Calculated properties

| compound | symmetry | system | theory | remark | result |
|---|---|---|---|---|---|
| low-density non-crystalline InGaZnO₄ (mass density 5.53 g/cm³) | - | O atom (neighbours Ga at 1.81 Å (which has 4 O), In at 2.11 Å (6 O), In at 2.34 Å (5 O); 3.36 Å from the defect) at an O vacancy (charge +2; the missing O was bonded to 1 Ga and 2 Zn; nearest metals Zn at 2.3 Å, Ga at 2.3 Å, Ga at 3.0 Å, Zn at 3.2 Å and Ga at 3.8 Å) | r2SCAN with half a core hole | such values missed their lab check; a learned potential made the glass; includes a lasting rearrangement of the glass | shift in the O K-edge absorption threshold with respect to the same atom without the defect -0.16 eV; O K-edge absorption centroid shift relative to the same atom without the defect 0.15 eV |
| the gas-phase dissociative ionization e⁻ + MgCp(CF3) → MgCp + CF3⁺ + 2 e⁻ | - | - | B2GP-PLYP-D3(BJ)//ωB97X-D3(BJ) | not checked against measurements | thermochemical threshold at 0 K 11.99 eV |
| In-Ga-O in the amorphous phase (In:Ga at. ratio 1:2) | - | In atom (bonded to 5 O; to 6 O without the defect; 3.95 Å from the defect) at interstitial H (charge +1; as a hydroxyl; nearest metals Ga at 2.2 Å, Ga at 2.4 Å, Ga at 2.7 Å, Ga at 2.7 Å and Ga at 2.8 Å) | HSE06 on r2SCAN geometries | such values missed their lab check, which had only other elements; a learned potential made the glass; includes a lasting rearrangement of the glass | quadrupole coupling constant C_Q of ¹¹⁵In 295 MHz |
| In-Zn-O in the amorphous phase (In:Zn at. ratio 1:2) | - | O atom (bonded to 2 In and 2 Zn; 2.83 Å from the defect) (the higher in coupling of 2 such) at an O vacancy holding one H (charge -1; as H on metal; the missing O was bonded to 1 In and 3 Zn; nearest metals Zn at 1.9 Å, Zn at 2.1 Å, In at 2.3 Å, Zn at 2.4 Å and Zn at 2.8 Å) | r2SCAN | such values missed their lab check; a learned potential made the glass; it may ionize in a larger cell; metals trap two of the electrons, and in HSE06 such forms are almost never as stable as charge +1 | ¹⁷O NMR quadrupolar coupling parameter C_Q 2.76 MHz; η (EFG) 0.86 |
| wet-etch scission of the Si-Si bond of the boron-doped silicon model cluster SiF₃-SiH₂BH₃⁻ by OH⁻ | - | 3 further explicit waters, etchant at 1 mol/L, associative path | DLPNO-CCSD(T)/CBS//B3LYP-D4 plus ωB97M-V/SMD solvation | this method missed its lab check; continuum solvation is poor at so high a charge | ΔG(separated reactants → reactant complex) at 25 °C 36.7 kJ/mol; relative Gibbs energy of the intermediate adduct (25 °C, separated reactants taken as zero) -27.8 kJ/mol; G_rel(TS2) for Si-Si scission and H transfer (T = 25 °C, isolated reactants = 0) 94.8 kJ/mol; relative free energy of the product complex (PC) at 25 °C, with the sum of the isolated reactants set to zero -152.5 kJ/mol |
| bare (110)-oriented NiAl surface | - | ordered monolayer of the phosphonic acid C11H25O4P (R-PO(OH)2 → RPO3H* + ½ H2, R = 11-hydroxyundecyl) | rev-vdW-DF2 | this kind of calculation missed its lab check | grafting density that minimizes the energy per molecule (candidates 3.46 and 4.33) 4.33 molecules/nm² |
| Ga-Zn-O in the amorphous phase (Ga:Zn at. ratio 5:1) | - | O atom (neighbours Ga at 1.82 Å (which has 4 O), Ga at 1.83 Å (4 O), Zn at 2.02 Å (5 O)), defect-free, quenched sample 3, 1 eV broadening, energy scale calibrated to ZnO's measured peak | LAK with a full core hole on r2SCAN geometries | not checked against measurements; a learned potential made the glass | O K-edge XANES peak height (absolute cross section, peak 1 of 2) 1.35 Mb; peak absorption cross section at the oxygen K edge (2nd peak out of 2) 0.39 Mb |
| amorphous oxide with a metal composition of In:Ga:Zn = 2:1:3 | - | O atom (bonded to 2 In, 1 Ga and 1 Zn; 3.93 Å from the defect) at interstitial H (charge +1; as a hydroxyl; nearest metals Zn at 2.4 Å, Zn at 2.4 Å, In at 2.5 Å, In at 2.6 Å and In at 2.7 Å) | HSE06 on r2SCAN geometries | such values missed their lab check; a learned potential made the glass | ¹⁷O NMR quadrupolar coupling parameter C_Q -2.49 MHz |
| activated complex through which AlH₂(C₂H₅) and SiH₄ exchange ligands in the gas phase to form AlH₃ and SiH₃CH₂CH₃ | - | singlet path | ωB97X-D3(BJ) | - | breaking Al–C bond length 2.09 Å; bond order (Mayer) of the Al–C bond undergoing cleavage 0.57; breaking Si–H bond length 1.70 Å; bond order (Mayer) of the Si–H bond undergoing cleavage 0.44; bond-forming Al···H distance 1.66 Å; Mayer bond order (MBO) of the Al–H bond being formed 0.46 |
| additional lanthanum atom in the amorphous GeO₂ matrix | - | charge 0, mean over cells' lowest sites | r2SCAN | a learned potential made the glass; charge or spin leaves the guest in some cells | net atomic charge of La from Bader analysis 2.27 e; total spin magnetic moment 1 μB |
| HfO₂ (polar orthorhombic Pca2₁) doped with Lu on 6.25% of the cation sublattice and charge-balanced by vacancies on 1.56% of O sites | - | (111) film at -2% biaxial strain, one quasi-random Hf30Lu2O63 cell, single domain, axis 1 the long one and 3 along the polarization as counted from fluorite | LDA | not checked against measurements | elastic stiffness C11 448 GPa; elastic stiffness C22 417 GPa; elastic stiffness C33 402 GPa; elastic stiffness C23 150 GPa; elastic stiffness C13 159 GPa; elastic stiffness C12 198 GPa |
| Be-doped InSb (F-43m, 4.5×10²⁰ cm⁻³, 3.12% of In sites substituted) | - | periodic array of neutral dopants, at the undoped r2SCAN+rVV10 lattice, no spin-orbit coupling | LAK on r2SCAN geometries | not checked against measurements | hole Fermi energy Ev − EF of the undoped host at equal hole density in the rigid-band approximation 0.198 eV; DOS(EF) of the pristine host under equivalent rigid-band hole doping 3.6e+21 per eV per cm³ |
| β-Ga2O3 | C2/m | Al on Ga's site next to Ge on Ga's site, charge +1, on the Ga site with 6 O at 1.94 to 2.07 Å and the Ga site with 4 O at 1.84 to 1.87 Å, atom: O with 1 Ge at 1.77 Å, 1 Al at 1.96 Å and 1 Ga at 2.03 Å, 1.8 Å from the defect | r2SCAN | - | ground-state q_Bader(O) -1.37 e; Δq_Bader(O) relative to the pristine bulk -0.07 e |
| α-cristobalite SiO₂(101) surface with 4.9 single silanol groups/nm² | - | reaction O-H* + AsCl3 → O-AsCl2* + HCl (first ligand exchange), 1.63 nm² cell | transition-state theory on RPBE//r2SCAN+rVV10 | r2SCAN+rVV10 missed its lab check on barriers | base-10 logarithm of the forward reaction rate (s⁻¹ per vacant site) for the gaseous reactant at 1 Torr and 100 °C -16.0; base-10 logarithm of the forward reaction rate (s⁻¹ per vacant site) for the gaseous reactant at 1 Torr and 200 °C -12.6; base-10 logarithm of the forward reaction rate (s⁻¹ per vacant site) for the gaseous reactant at 1 Torr and 300 °C -10.3; base-10 logarithm of the forward reaction rate (s⁻¹ per vacant site) for the gaseous reactant at 1 Torr and 400 °C -8.7 |
| sixth transition state in the aqueous cleavage of the Si-O bond of Si(NH2)2(OH)-OSiH3 (a cluster model of silicon oxynitride) by H3PO4 with H3O⁺ | - | 3 further explicit waters, etchant at 1 mol/L, its parts already together, associative path; at this point: H transfer | ωB97M-V/SMD//B3LYP-D4 | - | WBI(Si–O_leaving) 0.57; intrinsic atomic orbital partial charge on the central silicon atom 1.79 e; IAO-derived partial atomic charge on the O being displaced -1.01 e |
| short-circuited IrO₂(100)/Pca2_1-Hf₀.₅Zr₀.₅O₂(001)/IrO₂(100) heterostructure with each electrode terminated by its O plane | - | 8 cation planes thick, ordered alloy, rutile IrO2 strained to fit the film, abrupt single-domain model, polarization counted from cubic fluorite, with 1/2 O added and 1/2 H added for each outermost cation at its top interface, polarized toward the top interface, planes counted from the interface that the polarization points away from | r2SCAN+rVV10 | not checked against measurements | DOS(EF) of cation plane 7 0.0015 per eV per cation; DOS(EF) of cation plane 8 0.028 per eV per cation |
| monoclinic hafnia | - | Ca substituting for Hf adjacent to Ta substituting for Hf, charge 0, spin 1/2, about C1 symmetry, nucleus: Hf with 7 O at 2.04 to 2.26 Å, 3.98 Å from the atom with the most spin | r2SCAN on HSE06 geometries | this charge is never the stable one | Voronoi spin population of the atom 0.006 electrons |
| hexagonal boron nitride | - | antisite N on the B sublattice adjacent to a vacant B site, at the measured lattice, charge -2, spin 1/2, about C1 symmetry, nucleus: N with 1 N at 1.42 Å and 2 B at 1.44 to 1.47 Å, 1.42 Å from the atom with the most spin | r2SCAN on HSE06 geometries | in a test radical the isotropic part was over 25% off the all-electron value | ¹⁴N Fermi contact hyperfine constant -0.42 MHz; axial part b of the ¹⁴N hyperfine interaction (A∥ = a_iso + 2b) 2.24 MHz |
| antimony(III) telluride | R3̄m, #166 | tetradymite structure, in tension along [2-1-10], other stresses relaxed | r2SCAN+rVV10 | - | d(Sb–Te) of the most stretched bond at tensile strain ε = 0% 3.172 Å; d(Sb–Te) of the most stretched bond at tensile strain ε = 1% 3.176 Å; d(Sb–Te) of the most stretched bond at tensile strain ε = 2.5% 3.182 Å; d(Sb–Te) of the most stretched bond at tensile strain ε = 5% 3.196 Å |
| Cu substituting for Al at the coincidence interface of Al-terminated θ-CuAl2(001) with N-terminated WC-type TaN(0001) | - | one antisite atom per 1.08 nm², matched at 3:15 surface cells, rotated by 15°, TaN strained by 0.1% and -3.7% | RPBE | not checked against measurements; an idealized interface, with no sites tried inside the TaN | lowest segregation energy, referenced to a substitutional site in bulk CuAl₂ (negative values favour segregation) -0.61 eV |
| In-Ga-O in the amorphous phase (In:Ga at. ratio 3:1) | - | O atom (bonded to 3 In and 1 Ga; 3.29 Å from the defect) at an O vacancy (charge 0; the missing O was bonded to 3 In; nearest metals In at 1.6 Å, In at 2.2 Å, In at 2.6 Å, In at 2.8 Å and Ga at 3.0 Å) | r2SCAN | such values missed their lab check; a learned potential made the glass | ¹⁷O NMR quadrupolar coupling parameter C_Q -1.53 MHz; η (EFG) 0.43 |
| (V_O + N) near the interface of amorphous Al₂O₃ with overlying orthorhombic Hf₀.₅Zr₀.₅O₂(100) | - | 0.7 Å into the amorphous Al2O3 from interface 1 | HSE06 | one site in one model; the defect moves or rebonds away from this site; includes a wider rearrangement of the stack; this method missed its lab check | ε(+2/+1) above the valence band of orthorhombic-phase Hf₀.₅Zr₀.₅O₂ 1.87 eV; ε(+1/-1) above the valence band of orthorhombic-phase Hf₀.₅Zr₀.₅O₂ 2.69 eV |
| dicobalt hexacarbonyl tert-butylacetylene adsorbed on GaN(0001), with NH2 on three in four of the top Ga atoms and NH3 on the rest | - | coverage 0.95 per nm², intact | HSE06-D3//r2SCAN+rVV10 | not checked against measurements; the slab has an unscreened polarization field | adsorption energy (negative if bound) -0.94 eV |
| clean (111) facet of bixbyite-structured Y₂O₃ | - | O atom (in C5H7O2; bonded to C, and to 2 Y of the surface) of reacted acetylacetone (enol) (split into C5H7O2 (on Y) and H (on O)), coverage 0.52 per nm² | PBEsol ΔSCF on r2SCAN+rVV10 geometries | not checked against measurements; other products may be lower | core-level shift (CLS) of O 1s with respect to O bound to C in the free acetylacetone molecule -0.69 eV |
| zinc-blende SiGe | F4̄3m, #216 | Ga substituting for Si adjacent to an interstitial O atom, an ordered alloy, charge -1, atom: Ge with 1 O at 1.82 Å, 2 Si at 2.36 to 2.37 Å and 1 Ga at 2.39 Å, 1.8 Å from the defect | PBEsol ΔSCF on r2SCAN geometries | such values missed their lab check; one k-point can split like atoms by about 0.3 eV; it made Ge-O's shifts about four times too small | change in germanium 2p binding energy from its perfect-crystal value -0.27 eV |
| one additional B atom incorporated in an amorphous TiSi matrix | - | mean over cells, without zero-point energy | RPBE on rescaled r2SCAN geometries | not checked against measurements; the chain of hops may not join up in DFT; for H in metallic glasses such barriers are mostly above the measured ones; a learned potential made the glass | permeation activation energy per atom, referred to the α-rhombohedral B reference state 1.29 eV; diffusion activation energy 1.94 eV |
| In-Zn-O in the amorphous phase (In:Zn at. ratio 1:5) | - | 20 non-hydroxyl O atoms (those within 4 Å of the defect) at an O vacancy holding two H (charge +2; as one H on metal and a hydroxyl; the missing O was bonded to 4 Zn; nearest metals Zn at 1.9 Å, Zn at 2.0 Å, Zn at 2.2 Å, Zn at 2.4 Å and Zn at 2.7 Å) | r2SCAN | not checked against measurements; a learned potential made the glass; without the cell's charged background, about 0.2 eV higher per unit of positive charge | average defect-induced change in the initial-state O 1s binding energy of the same atoms 0.09 eV |
| ZrSiO4 | I41/amd | Y on Zr's site next to interstitial H, in its lowest form at each charge | DD-r2SCAN | the pair may not be bound; not checked against measurements | relaxation volume of the defect with charge -2, electron chemical potential at the VBM 11.4 Å³; relaxation volume of the defect with charge -2, electron chemical potential at the CBM 2.8 Å³; gradient of formation energy against tensile biaxial strain, (001) plane, charge -2, p-type limit (EF at VBM) -141 meV/%; strain derivative of the defect formation energy for uniaxial stress along [100] (tensile strain positive), charge state -2, EF at the VBM, minimum over defect orientations -95 meV/%; strain coefficient of the formation energy (tension positive) for uniaxial loading along [100] with free lateral relaxation, most positive over orientations, charge -2, Fermi level at EV -39 meV/% |
| reaction 31 NiCp(NO)(g) + 31 SiHCl3(g) + 105 H2(g) → Ni31Si12(s) + 31 CpH(g) + 19 SiCl2(g) + 55 HCl(g) + 31 NH3(g) + 31 H2O(g) | - | - | CCSD(T) with measured sublimation enthalpies and rev-vdW-DF2's formation energy of the solid | - | change in enthalpy on reaction, ΔH, at 298 K -47.14 eV |
| Ge_1 on Al(100) | - | - | r2SCAN+rVV10 | not checked against measurements | energy change on adsorbing an isolated atom on the surface (negative if bound) -4.345 eV |
| rutile GeO2 | P42/mnm | Ga on Ge's site next to Si on Ge's site, charge +1, spin 1, about Cs symmetry, nucleus: O with 3 Ge at 1.89 to 1.90 Å, 2.64 Å from the atom with the most spin, mean of 2 alike | HSE06 | - | isotropic hyperfine parameter a for ¹⁷O -2.02 MHz; anisotropic ¹⁷O hyperfine coupling constant b (A∥ = a + 2b) -2.77 MHz; ¹⁷O quadrupole coupling constant 7.75 MHz; quadrupole asymmetry parameter 0.18; Voronoi spin population of the atom 0.028 electrons; l = 0 projected spin population in the atom's PAW sphere 0.001 electrons |
| the reaction CH2CF2* → CHCF2* + H* on Rh(100) | - | - | RPBE//rev-vdW-DF2 | not checked against measurements | ΔE_rxn (species adsorbed separately) 0.14 eV |